First-principles data

Compound & Case & Theory & Remark & Result \\
\hline
planar-constrained hexagonal h-ZnO with 8.33% of the cations replaced by Be & on a wurtzite-phase (0001) template at -2% epitaxial strain, single quasirandom Zn$_{44}$Be$_4$O$_{48}$ supercell & PBEsol & not checked against measurements & cell length a 3.118 Å; c-axis length 5.440 Å \\
Ca-doped rocksalt Zn$_{0.67}$Mg$_{0.33}$O with 4.17% of the cation sites substituted & fully relaxed Zn$_{30}$Mg$_{16}$Ca$_2$O$_{48}$ supercell, one special quasi-random structure & PBEsol & not checked against measurements & cell length a 4.270 Å \\
cubic rocksalt (B1) ZnO with sodium and aluminum substituting 4.17% and 4.17% of the cations, respectively & fully relaxed Zn$_{44}$Na$_2$Al$_2$O$_{48}$ supercell, one special quasi-random structure & r2SCAN+rVV10 & not checked against measurements & cell length a 4.253 Å \\
a (100) superlattice of anatase TiO2 and SnO2 & 2 and 2 cation planes in turn, stress-free, space group Pmna, the ideal anatase cell's axes & PBEsol & not checked against measurements & a-axis length 3.850 Å; b-axis length 3.922 Å; cell length c 9.995 Å; volume per f.u. 37.73 Å3 \\
layered perovskite Sr$_5$Ti$_4$O$_{13}$ (Ruddlesden-Popper type) with Zr occupying 1 of the Ti sites in every 2 formula units & zero stress, C2, axes of the ideal RP cell with a ≤ b & r2SCAN+rVV10 & not checked against measurements & a-axis length 3.909 Å; b-axis length 3.909 Å; cell length c 36.216 Å; volume per f.u. 276.73 Å3; mean metal–anion–metal bridging angle between octahedra 173.9 deg \\
perovskite CaTiO$_3$:Ba,Zr (4 Ba_Ca + 4 Zr_Ti per 8 f.u.) & one special quasirandom structure, stress-free, space group P1, pseudo-cubic axes ordered a ≤ b ≤ c & r2SCAN+rVV10 & not checked against measurements & a-axis length 3.981 Å; b-axis length 4.014 Å; cell length c 4.083 Å; volume per f.u. 65.25 Å3 \\
wz-GaN:Ca,Si with 16.7% Ca and 16.7% Si as percentages of all cation sites & (0001) film, 0% epitaxial strain, one Ga$_{32}$Ca$_8$Si$_8$N$_{48}$ SQS supercell & LDA & not checked against measurements & cell length a 3.207 Å; c-axis length 5.162 Å \\
Ca-doped wurtzite ZnO with Ca on 25% of cation sites & (0001) film, +3% epitaxial strain, one Zn$_{36}$Ca$_{12}$O$_{48}$ SQS supercell & r2SCAN & not checked against measurements & cell length a 3.480 Å; c-axis length 5.006 Å \\
h-BN-like layered hexagonal BeO (layers held flat) & cell relaxed to zero stress & r2SCAN+rVV10 & - & cell length a 2.684 Å; c-axis length 5.193 Å \\
zinc blende BeO with Mg on 50% of the cation sites & stress-free, one quasi-random Be24Mg24O48 cell & PBEsol & not checked against measurements & cell length a 4.186 Å \\
polar orthorhombic (Pca21) Hf0.5Zr0.5O2 with Ga on 6.25% of the cation sites and P on 6.25% of the cation sites & stress-free, one quasi-random Hf14Zr14Ga2P2O64 cell & HSE06 & not checked against measurements & cell length a 5.287 Å; b-axis lattice constant 5.029 Å; c-axis length 5.089 Å \\
cubic rocksalt (B1) GaN with magnesium and germanium substituting 8.33% and 8.33% of the cations, respectively & fully relaxed Ga$_{40}$Mg$_4$Ge$_4$N$_{48}$ supercell, one special quasi-random structure & r2SCAN+rVV10 & not checked against measurements & cell length a 4.214 Å \\